First-principles data

We ran r2SCAN+rVV10 on MgAu(110) covered by ScSi(010) and found that its work of separation is 1.68 J/m², its shortest distance across is 2.51 Å and its contact potential is -1.43 eV.
We ran r2SCAN+rVV10 on Sr2Sn(100) covered by GdNbO4(010) and found that its work of separation is 0.901 J/m², its shortest distance across is 2.45 Å and its interface dipole is 0.974 eV.
When hexagonal GaN(11-20) covered by InN(10-10) is calculated with r2SCAN+rVV10, the work of separation is 1.97 J/m², the shortest distance across is 1.54 Å and the interface dipole is -0.0732 eV.
We ran r2SCAN+rVV10 on rhombohedral Al2O3(11-23) covered by MnS(100) and found that its work of separation is 1.39 J/m², its shortest distance across is 2.10 Å and its interface dipole is 0.906 eV.